At the rSCAN level, Ba3HfSn2O9 (P4/mmm, No. 123) (+1% uniaxial deformation along [110]) shows a theoretical bandgap of 2.3 eV.
According to DFT-PBEsol, a 2D form of Al5InTe3Se3 (biaxial strain ε∥ = +4%) has a theoretical bandgap of 1.2 eV.
According to DFT (LDA), Ba2Bi2Se5 (P-3m1, No. 164) has a theoretical bandgap of 0.4 eV.
At the HSE06@PBE level, CsGeI3 (P21/m, No. 11) shows a theoretical bandgap of 3.1 eV. As measured, CsGeI3 (perovskite) has a band gap of 1.63 eV.